First-principles data

* HfSSe (P3m1): PBE+D3(BJ) formation energy -1.5 eV/atom
* InGaSe2 (R3m), sheet, 2 layers: PBE+D3(BJ) (remark: doubtful) ionization potential 5.4 eV
* L11 NiCu (R-3m), (10-10) surface, 4.2 Å film: DFT (PBEsol) (remark: doubtful: it includes the strain energy of another functional's geometry) surface energy 2.7 J/m2
* VNiP (F-43m): DFT (PBEsol) density of states within about 0.2 eV of the Fermi level 0.879 states/eV per atom, mean Fermi velocity 1.823 10⁵ m/s, spin polarisation near the Fermi level 57.25 %, largest spin moment on one atom 1.462 μB
* Fe2S3 (R-3c), (0001)-oriented surface, 4.7-Å-thick slab: DFT (PBE) (remark: doubtful) work function 5.5 eV
* MgZnO2 (Pm), N substituting for O (site 3 of 6), 1 in 12: DFT (PBEsol) net spin moment of the cell 0.998 μB, largest spin moment on one atom 0.344 μB
* MgYGa (P-62m): DFT-LDA (remark: doubtful) density of states within about 0.2 eV of the Fermi level 0.199 states/eV per atom
* fluorite-type NbH2 (Fm-3m), neutral Nb-site vacancy (V_{Nb}), 24-atom supercell: DFT-LDA density of states within about 0.4 eV of the Fermi level 0.397 states/eV per atom
* InGa3Al2P6 (P1): DFT (PBE) hole mass (harmonic mean over directions) 0.246 m_e, energy of mixing from Ga2AlP3 and In2AlP3 in the Imm2 structure 7.335 meV/atom
* NiFe (R-3m): DFT (PBE) density of states within about 0.4 eV of the Fermi level 1.067 states/eV per atom, spin polarisation near the Fermi level -50.69 %, largest spin moment on one atom 2.520 μB [expt.: Fe0.5Ni0.5 (alloy, Fm-3m): ordered moment = 2.6 μB (for Fe, neutron diffraction and magnetometry)]
* Mn2SSe (R-3m), Br on the Se site (Br_{Se}), on 1 of 7 sublattice sites: DFT (PBEsol) lattice constant a 3.644 Å, lattice constant c 17.77 Å, mean distance from the doped site to its 6 nearest neighbours 2.858 Å, change in volume per atom -0.256 %
* rock salt TiN (Fm-3m), (001)-oriented surface, 10.6-Å-thick slab: RPBE work function 2.7 eV [expt.: TiN (Fm-3m): work function = 3.74 eV (approximate value)]
* Cu3Al2, (001) thin film, film thickness ~8 Å, {210}-oriented with respect to the parent cubic axes, Zn in place of the outermost Al: DFT (PBEsol) calculated band gap 0.0 eV
* WS3 (Pm-3m): PET-OMAD-S (machine-learned potential) volume 25 Å³/atom
* YPtSb (F-43m), (110)-oriented surface, 11.5-Å-thick slab: r2SCAN+rVV10 work function 3.7 eV
* ZrSe3 (P21/m), 2D form, 2-layer slab: PBE+D3(BJ) (remark: doubtful) density of states within about 0.2 eV of the Fermi level 0.095 states/eV per atom